First-principles data

Mo3N2 (Immm) was studied in r²SCAN+rVV10, where its shear modulus equals 169 GPa and its Young's modulus equals 437 GPa.

Within r2SCAN meta-GGA, Na2CuTaSe4 (P-42m) is found to have a shear modulus of 4 GPa and a Young's modulus of 11 GPa.

Within r²SCAN+rVV10, Mg3Te2Se (Cc) is found to have a shear modulus of 14 GPa and a Young's modulus of 39 GPa.

ScIn2S4 (R-3m) was studied in r²SCAN+rVV10, where its shear modulus equals 10 GPa and its Young's modulus equals 27 GPa.

Ti3Si (Cmcm) was studied in r2SCAN meta-GGA, where its shear modulus equals 61 GPa and its Young's modulus equals 159 GPa.

CaPtSi2 (Cmcm) was studied in r2SCAN meta-GGA, where its shear modulus equals 45 GPa and its Young's modulus equals 118 GPa.

TlSrCl3 (Pnma) was studied in r²SCAN+rVV10, where its shear modulus equals 8 GPa and its Young's modulus equals 21 GPa.

Within r2SCAN meta-GGA, LaFeSi (P4/nmm) is found to have a shear modulus of 31 GPa and a Young's modulus of 79 GPa.